{"compound": "Zn3V", "space_group": "Cmcm", "method": "WC", "average DOS within approximately ±0.2 eV of the Fermi level [states/eV per atom]": 0.596, "spin polarization around the Fermi energy [%]": -20.20, "largest local magnetic moment (spin contribution) [μB]": 0.617}
{"compound": "Rh2CoTa", "space_group": "P4/mmm", "method": "DFT-LDA", "average DOS within approximately ±0.2 eV of the Fermi level [states/eV per atom]": 0.696, "average band velocity magnitude at E_F [10⁵ m/s]": 3.978}
{"compound": "Zr2Hf2CN3", "space_group": "P4mm", "method": "HSE06 hybrid DFT", "average DOS within approximately ±0.2 eV of the Fermi level [states/eV per atom]": 0.242}
{"compound": "HgPtTi", "space_group": "P4/nmm", "method": "WC", "average DOS within approximately ±0.2 eV of the Fermi level [states/eV per atom]": 0.894}
{"compound": "Nb2ZnCl6", "space_group": "C2/m", "method": "r2SCAN+D3(BJ)+SOC", "average DOS within approximately ±0.2 eV of the Fermi level [states/eV per atom]": 0.295}
{"compound": "SnAgSb", "space_group": "P3m1", "method": "DFT (PBEsol)", "average DOS within approximately ±0.2 eV of the Fermi level [states/eV per atom]": 0.469, "average band velocity magnitude at E_F [10⁵ m/s]": 10.00}
{"compound": "ordered InSb0.25P0.75", "space_group": "Pm-3m", "system": "on the lattice of In4SbAs3", "method": "SCAN+rVV10", "average DOS within approximately ±0.2 eV of the Fermi level [states/eV per atom]": 0.586}
{"compound": "In2AuPd", "space_group": "P4/mmm", "method": "DFT-LDA", "average DOS within approximately ±0.2 eV of the Fermi level [states/eV per atom]": 0.276, "average band velocity magnitude at E_F [10⁵ m/s]": 10.06}
{"compound": "InNiSb", "space_group": "F-43m", "method": "DFT-LDA", "average DOS within approximately ±0.2 eV of the Fermi level [states/eV per atom]": 0.356, "average band velocity magnitude at E_F [10⁵ m/s]": 7.693}
{"compound": "SnTaSSe3", "space_group": "P3m1", "method": "HSE12s", "average DOS within approximately ±0.2 eV of the Fermi level [states/eV per atom]": 0.450}
{"compound": "Ti6O", "space_group": "P-31m", "method": "WC", "average DOS within approximately ±0.2 eV of the Fermi level [states/eV per atom]": 0.774}
{"compound": "ZnSrSi3", "space_group": "I4mm", "method": "r2SCAN meta-GGA", "average DOS within approximately ±0.2 eV of the Fermi level [states/eV per atom]": 0.279, "direction-averaged ω_p [eV]": 6.519, "bare in-plane plasma frequency ω_p,ab [eV]": 7.820, "intraband plasma energy for polarisation parallel to the c axis [eV]": 2.284, "direction-averaged ρλ [10⁻¹⁶ Ω m²]": 12.95, "in-plane ρ_0 × λ (⊥ c) [10⁻¹⁶ Ω m²]": 9.242}